Computed values

Sr4Br3Cl5 in Pm, +5.4% shear strain between [100] and [010] | r²SCAN | static dielectric constant: 6.0
hexagonal GaAg3 in P-6m2, No. 187 | PET-OMAD-S (machine-learned potential) | bulk modulus: 102 GPa